First-principles data

* tetragonal KN$_{3}$(100) on a hexagonal CdS(10$\bar{1}$0) substrate: r2SCAN+rVV10 with HSE06 band edges valence-band offset (KN$_{3}$ minus CdS) -0.720 eV, conduction-band offset (KN$_{3}$ minus CdS) 2.61 eV